First-principles data

compound & symmetry & case & theory & result \\
\hline
rhombohedral MnNiTi2O6 & R3 & neutral Ni-on-Mn antisite, supercell of 40 atoms & DFT-PBE & average outward displacement of the defect's nearest neighbors -0.030 Å; max. displacement of host atoms 0.037 Å \\
tetragonal InLiO (110) surface & P4/mmm & 6.2 Å thick layer & DFT-PBE & surface energy 0.5 J/m2 \\